Calculated properties

formula; space group; system; theory; result
VSb2; I4/mcm; -3% (110) biaxial strain; SG4; calculated energy gap 0.0 eV
NiIrYP2; I-4m2; -; OFR2; formation energy per atom -0.9 eV/atom
Ni4TiSc; F-43m; -; r2SCAN+rVV10; average DOS within approximately ±0.2 eV of the Fermi level 0.839 states/eV per atom
Al4PtPd; P4/mmm; -; PET-OMAD-S (machine-learned potential); incompressibility 127 GPa